Calculated properties

| Compound | Case | Theory | Remark | Result |
|---|---|---|---|---|
| gaseous InMe3(NHMe2) | name: (dimethylamine)trimethylindium | CCSD(T)//ωB97X-D3(BJ) | not checked against measurements; the ion is at best metastable; a dipole-bound anion wouldn't show in this basis | adiabatic electron affinity EA_ad (anion fragments into a weakly bound complex) -0.32 eV |
| gaseous SbH(iPr)2 | name: hydridodiisopropylantimony | ωB97M-V//ωB97X-D3(BJ) | not checked against measurements; the ion is at best metastable | EA_ad -0.69 eV; vertical detachment energy of the anion 0.40 eV |
| gaseous Co(CO)2(NO)(NH3) | name: amminedicarbonyl(nitrosyl)cobalt | r²SCAN-D4//ωB97X-D3(BJ) | not checked against measurements | adiabatic electron affinity EA_ad (anion fragments into a weakly bound complex) 1.17 eV |
| gaseous Ni(CO)3(py) | name: tricarbonyl(pyridine)nickel | PBE0-D3(BJ)//ωB97X-D3(BJ) | not checked against measurements | adiabatic electron affinity EA_ad (anion fragments into a weakly bound complex) 0.82 eV; anion VDE (anion is a weakly bound complex of fragments) 1.60 eV |